[r2SCAN+rVV10] orthorhombic Sc2TeS2 in Immm: one-dimensional rms displacement of Sc atoms at 298 K = 0.091 angstrom, one-dimensional rms displacement of Te atoms at 298 K = 0.158 angstrom, one-dimensional rms displacement of S atoms at 298 K = 0.089 angstrom
[r2SCAN] tetragonal Al2MoO6 in P42/mnm: one-dimensional rms displacement of Al atoms at 298 K = 0.063 angstrom, one-dimensional rms displacement of Mo atoms at 298 K = 0.054 angstrom, one-dimensional rms displacement of O atoms at 298 K = 0.065 angstrom
[r2SCAN+rVV10] Cs2Mn3S4 in Ibam: one-dimensional rms displacement of Cs atoms at 298 K = 0.132 angstrom, one-dimensional rms displacement of Mn atoms at 298 K = 0.109 angstrom, one-dimensional rms displacement of S atoms at 298 K = 0.111 angstrom
[r2SCAN+rVV10] monoclinic Nb2PtSe2S4 in C2/m: one-dimensional rms displacement of Pt atoms at 298 K = 0.094 angstrom, one-dimensional rms displacement of Nb atoms at 298 K = 0.081 angstrom, one-dimensional rms displacement of Se atoms at 298 K = 0.089 angstrom, one-dimensional rms displacement of S atoms at 298 K = 0.092 angstrom
[r2SCAN] orthorhombic Y2TeO6 in P212121: one-dimensional rms displacement of Y atoms at 298 K = 0.066 angstrom, one-dimensional rms displacement of Te atoms at 298 K = 0.056 angstrom, one-dimensional rms displacement of O atoms at 298 K = 0.082 angstrom
[r2SCAN] monoclinic Ca3CuIrO6 in C2/c: one-dimensional rms displacement of Ca atoms at 298 K = 0.082 angstrom, one-dimensional rms displacement of Cu atoms at 298 K = 0.081 angstrom, one-dimensional rms displacement of Ir atoms at 298 K = 0.058 angstrom, one-dimensional rms displacement of O atoms at 298 K = 0.091 angstrom
[r2SCAN+rVV10] tetragonal NH4(HF)4F in I41/a: one-dimensional rms displacement of N atoms at 298 K = 0.181 angstrom, one-dimensional rms displacement of H atoms at 298 K = 0.227 angstrom, one-dimensional rms displacement of F atoms at 298 K = 0.207 angstrom
[r2SCAN] hexagonal CaCuSb in P63/mmc: one-dimensional rms displacement of Ca atoms at 298 K = 0.105 angstrom, one-dimensional rms displacement of Cu atoms at 298 K = 0.117 angstrom, one-dimensional rms displacement of Sb atoms at 298 K = 0.091 angstrom
[r2SCAN+rVV10] orthorhombic Ba3ThSe7 in Imm2: one-dimensional rms displacement of Ba atoms at 298 K = 0.110 angstrom, one-dimensional rms displacement of Th atoms at 298 K = 0.085 angstrom, one-dimensional rms displacement of Se atoms at 298 K = 0.113 angstrom
[r2SCAN] kyawthuite (BiSbO4): one-dimensional rms displacement of Bi atoms at 298 K = 0.082 angstrom, one-dimensional rms displacement of Sb atoms at 298 K = 0.060 angstrom, one-dimensional rms displacement of O atoms at 298 K = 0.081 angstrom
[r2SCAN] CsLiCrO4 in P21/c: one-dimensional rms displacement of Cs atoms at 298 K = 0.161 angstrom, one-dimensional rms displacement of Li atoms at 298 K = 0.143 angstrom, one-dimensional rms displacement of Cr atoms at 298 K = 0.122 angstrom, one-dimensional rms displacement of O atoms at 298 K = 0.172 angstrom
[r2SCAN+U] triple perovskite Ba3CoNb2O9: one-dimensional rms displacement of Ba atoms at 298 K = 0.078 angstrom, one-dimensional rms displacement of Co atoms at 298 K = 0.069 angstrom, one-dimensional rms displacement of Nb atoms at 298 K = 0.057 angstrom, one-dimensional rms displacement of O atoms at 298 K = 0.085 angstrom